DFT results

Nb2PdS2Se4 in C2/m, neutral sulfur on the selenium site (next to 2 Nb and 1 Pd), supercell of 27 atoms by r2SCAN+rVV10 → density of states within about 0.4 eV of the Fermi level 0.172 states/eV per atom
NiAs-type AlP in P63/mmc, Te substituting for P, 1 in 18 by LDA → density of states within about 0.4 eV of the Fermi level 0.115 states/eV per atom
HfSe3TaTe in P3m1, antimony-for-tellurium substitution, sublattice concentration 1/4 by r2SCAN+rVV10+SOC → density of states within about 0.4 eV of the Fermi level 0.353 states/eV per atom
LaUAs2 in P4/mmm by MS-PBEl → density of states within about 0.4 eV of the Fermi level 1.043 states/eV per atom, spin polarisation near the Fermi level 75.85 %, largest spin moment on one atom 2.434 μB, energy of mixing from UAs and LaAs in the Fm-3m structure 82.42 meV/atom
Ag3SnSb in P21/m by PBEsol → density of states within about 0.4 eV of the Fermi level 0.376 states/eV per atom
GeTaW in P31m by HSE06 → density of states within about 0.4 eV of the Fermi level 0.284 states/eV per atom
S8Zr5 in R-3m by r2SCAN+SOC (remark: doubtful) → density of states within about 0.4 eV of the Fermi level 0.409 states/eV per atom
Al2CuPtRu2 in P4/mmm, silver-for-platinum substitution, sublattice concentration 1/4 by r2SCAN+SOC → density of states within about 0.4 eV of the Fermi level 0.781 states/eV per atom
As4Pd3Sr2Ti in P-4m2 by HSE12s → density of states within about 0.4 eV of the Fermi level 0.312 states/eV per atom
V4C2PS in P-6m2 by r2SCAN-L → density of states within about 0.4 eV of the Fermi level 0.624 states/eV per atom
Ti2CSi in P63/mmc, Ga substituting for Si, 5.56% Ga by HSE06 → density of states within about 0.4 eV of the Fermi level 0.287 states/eV per atom
Hf3CrAl2C2 in P3m1, neutral O interstitial, 32-atom cell by mBEEF → density of states within about 0.4 eV of the Fermi level 0.322 states/eV per atom, spin polarisation near the Fermi level 2.61 %, net spin moment of the cell 8.139 μB, largest spin moment on one atom 2.497 μB